{"compound": "KMgHBr2", "space_group": "Pmmm", "method": "DFT-LDA", "remark": "without LO-TO splitting", "top zone-centre optical mode [cm^-1]": 1342}
{"compound": "intermetallic BaAl4", "space_group": "I4/mmm", "system": "+4.5% biaxial strain in the (001) plane", "method": "DFT-LDA", "remark": "without LO-TO splitting", "top zone-centre optical mode [cm^-1]": 317}
{"compound": "GaAlSb2", "space_group": "P3m1", "method": "PET-OMAD-S (machine-learned potential)", "remark": "without LO-TO splitting", "top zone-centre optical mode [cm^-1]": 310}
{"compound": "lithium indium oxide", "space_group": "I4_1/amd", "system": "+2% uniaxial strain along [001], other dimensions held", "method": "PET-OMAD-S (machine-learned potential)", "remark": "without LO-TO splitting", "top zone-centre optical mode [cm^-1]": 549}